First-principles data

crystal & space group & system & method & result \\
\hline
Al$_3$BN$_2$P$_2$ & P-4m2 & - & LDA & lowest zone-centre optic mode frequency (negative when imaginary) 168.8 cm⁻¹ \\
Co$_2$AuCu & P4/mmm & - & PBEsol & lowest zone-centre optic mode frequency (negative when imaginary) 111.1 cm⁻¹ \\
Ag4SnBi & P4/mmm & - & r2SCAN & lowest zone-centre optic mode frequency (negative when imaginary) 40.34 cm⁻¹ \\
La$_3$Au$_3$SbP$_2$H$_3$ & R3 & - & vdW-DF2 & lowest zone-centre optic mode frequency (negative when imaginary) 34.90 cm⁻¹ \\
Hg$_2$Zn$_3$Se$_4$Te & R3m & - & Stillinger-Weber (force field) & lowest zone-centre optic mode frequency (negative when imaginary) 31.02 cm⁻¹ \\
CdSbAs & P3m1 & - & rev-vdW-DF2 & lowest zone-centre optic mode frequency (negative when imaginary) 83.19 cm⁻¹ \\
TaPd & P4/nmm & under uniaxial strain of +0.8% in the [100] direction & SevenNet-0 (machine-learned potential) & lowest zone-centre optic mode frequency (negative when imaginary) 85.80 cm⁻¹ \\
Hg$_8$Se$_5$Te$_3$ & P3m1 & - & Stillinger-Weber (force field) & lowest zone-centre optic mode frequency (negative when imaginary) 15.15 cm⁻¹ \\
AgAuCl4 & C2/c & -1% biaxial strain in the (001) plane & rVV10 & lowest zone-centre optic mode frequency (negative when imaginary) 28.91 cm⁻¹ \\
Al2GeO5 & Cmcm & - & PBEsol & lowest zone-centre optic mode frequency (negative when imaginary) 154.8 cm⁻¹; mean electronic dielectric constant ε$_∞$ 3.437; directionally averaged lattice thermal conductivity κ$_L$ at 300 K 10.39 W m⁻¹ K⁻¹; isotropic average of the lattice thermal conductivity tensor at 300 K in the absence of isotopic disorder 10.46 W m⁻¹ K⁻¹; long-wavelength refractive index n$_∞$ averaged over polarisation directions 1.854 \\
W$_2$Mo$_4$C$_5$Si & P3m1 & - & PBEsol & lowest zone-centre optic mode frequency (negative when imaginary) 79.80 cm⁻¹; ρ$_{ph}$(300 K) in the ab plane 19.67 uOhm cm; phonon-induced electrical resistivity in the c direction at 300 K 43.72 uOhm cm; total EPC strength λ 0.374; electronic mean free path at T = 300 K 8.758 nm \\
Y2BiO2 & I4/mmm & +4.5% uniaxial strain along [100], other dimensions held & r2SCAN & lowest zone-centre optic mode frequency (negative when imaginary) 46.73 cm⁻¹ \\
Ba$_2$CoGa & R3m & in the Ba$_2$PtGa lattice & SevenNet-l3i5 (machine-learned potential) & lowest zone-centre optic mode frequency (negative when imaginary) 37.19 cm⁻¹ \\
Mn$_2$FePt$_9$ & P-3m1 & - & r2SCAN & lowest zone-centre optic mode frequency (negative when imaginary) 73.26 cm⁻¹ \\
TaWIr$_6$ & P4/mmm & - & PET-OMat-S (machine-learned potential) & lowest zone-centre optic mode frequency (negative when imaginary) 102.5 cm⁻¹ \\
AgNCO & Cmcm & -0.8% isotropic strain within the (010) plane & r²SCAN+D3(BJ) & lowest zone-centre optic mode frequency (negative when imaginary) 19.07 cm⁻¹ \\